DFT results

An O atom (bonded to 1 In and 2 Ga; 2.86 Å from the defect) at interstitial H (charge +1; as a hydroxyl; nearest metals Ga at 2.5 Å, In at 2.6 Å, In at 2.6 Å, In at 2.9 Å and In at 2.9 Å) in amorphous In-Ga-O with In:Ga = 1:2 was studied in r²SCAN (remark: not checked against measurements; a learned potential made the glass; includes a lasting rearrangement of the glass; without the cell's charged background, about 0.2 eV higher per unit of positive charge; with the core hole its sign may differ), where its initial-state chemical shift of the O 1s binding energy from its mean in the defect-free film equals 0.12 eV and its initial-state contribution to the O 1s binding energy shift, referenced to the same atom with no defect present equals -0.03 eV.

a stack of MoSe2, WSe2 and WSe2 (bottom to top) in AbA CaC AcA stacking (sites lettered from the bottom, anions in capitals, strained to a common lattice) was studied in optB86b-vdW (remark: not checked against measurements), where its lattice parameter equals 3.295 Å, its E_b per interface equals 25.10 meV Å⁻², its out-of-plane potential difference (top minus bottom, in vacuum) equals 91.7 mV and its out-of-plane 2D polarization (positive upward) equals 0.812 pC/m.